Computed values

rhombohedral RhAg<sub>2</sub>CsF<sub>6</sub> (R-3) was studied in PBEsol, where its C<sub>33</sub> equals 39.71 GPa, its C<sub>44</sub> equals 12.57 GPa, its ν (Hill average) equals 0.383, its longitudinal sound speed in the polycrystalline material equals 3.181 km s⁻¹, its isotropic aggregate V<sub>S</sub> equals 1.387 km s⁻¹ and its Θ<sub>D</sub> (elastic) equals 179.9 K.
hexagonal LaKO<sub>2</sub> (P6<sub>3</sub>/mmc) was studied in optPBE-vdW, where its computed E<sub>g</sub> (direct) equals 3.929 eV.
monoclinic CdZnPt<sub>2</sub>Ba<sub>2</sub> (C2/m) was studied in r2SCAN+SOC, where its average DOS within approximately ±0.4 eV of the Fermi level equals 0.436 states/eV per atom.
Within PBEsol, tetragonal Sc<sub>3</sub>AgAs<sub>2</sub>Se<sub>2</sub> (P-4m2) is found to have a harmonic mean of the directional hole effective masses of 0.916 m0, a G<sub>H</sub> of 6.31 GPa, a Hill-averaged Young's modulus of 18.25 GPa, a C<sub>11</sub> of 72.43 GPa and a C<sub>12</sub> of 52.91 GPa.
LuAlSi (Cmcm) was studied in r2SCAN, where its computed band gap E<sub>g</sub> equals 0.00 eV.
trigonal BiTa<sub>2</sub>Cs<sub>3</sub>O<sub>9</sub> (P-3m1) was studied in PBEsol, where its G<sub>H</sub> equals 104.0 GPa, its Hill-averaged Young's modulus equals 252.4 GPa, its C<sub>11</sub> equals 284.4 GPa, its C<sub>12</sub> equals 77.36 GPa and its C<sub>13</sub> equals 79.15 GPa.
Within PET-OMAD-S (machine-learned potential), monoclinic HgCu<sub>2</sub>SiSeTe<sub>3</sub> (Cm) (-2.4% [100] uniaxial strain) is found to have a cell volume per atom of 25.9 Å³/atom.
Within HSE06, tetragonal AuMoTi (P4/nmm) (in the TiNbAu lattice) is found to have an average DOS within approximately ±0.2 eV of the Fermi level of 0.402 states/eV per atom.
rhombohedral ZnCdLi<sub>2</sub>P<sub>2</sub> (R3m) was studied in r2SCAN, where its cell volume per atom equals 17.2 Å³/atom.
Within PBEsol, rhombohedral Al<sub>4</sub>CdP<sub>4</sub>S (R3m) is found to have a C<sub>13</sub> of 47.49 GPa, a C<sub>33</sub> of 156.6 GPa, a C<sub>44</sub> of 33.05 GPa, a ν (Hill average) of 0.295, a longitudinal sound speed in the polycrystalline material of 6.713 km s⁻¹ and an isotropic aggregate V<sub>S</sub> of 3.619 km s⁻¹.
Within optB88-vdW, rhombohedral Ag<sub>2</sub>Si (R-3m) is found to have a cell volume per atom of 17.8 Å³/atom.
orthorhombic WHfV<sub>2</sub>S<sub>8</sub> (Pmm2) was studied in rVV10, where its E<sub>form</sub> equals -1.03 eV atom⁻¹.
hexagonal Al<sub>6</sub>IrSi<sub>2</sub> (P-62m) was studied in rVV10, where its average DOS within approximately ±0.2 eV of the Fermi level equals 0.207 states/eV per atom.
rhombohedral RbBrF<sub>2</sub> (R-3m) (-2.25% biaxial strain parallel to (0001)) was studied in r2SCAN, where its lowest zone-center optical phonon frequency (negative if imaginary) equals 72.35 cm^-1, its direction-averaged optical dielectric constant equals 2.127, its long-wavelength index of refraction (isotropic average) equals 1.458 and its signed birefringence (n<sub>ε</sub> − n<sub>ω</sub>) equals 0.206.
cubic RuLuNaH<sub>6</sub> (F-43m) (sheared by +6.75% between the [110] and [001] axes) was studied in HSE06+BSE (remark: doubtful), where its binding energy of the lowest zero-momentum exciton equals 0.521 eV and its n(589 nm) with excitonic effects equals 2.476.
Within PBEsol, cubic Ga<sub>4</sub>Ni<sub>4</sub>Nb<sub>3</sub>Ta (P-43m) is found to have an isotropic aggregate V<sub>S</sub> of 3.203 km s⁻¹ and a Θ<sub>D</sub> (elastic) of 428.3 K.